Simulation summary

Within DFT-PBEsol, the (111) antifluorite Rb<sub>2</sub>Se surface (9.2 Å film) is found to have an ionization potential (IP) of 3.10 eV.
Ag4Cu4Zn3Cd [Pmm2] was studied in optB88-vdW (remark: doubtful: it includes the strain energy of another functional's geometry), where its E<sub>mix</sub> (ref. AgCuCd and AgCuZn, both Imma) equals 0.034 meV/atom.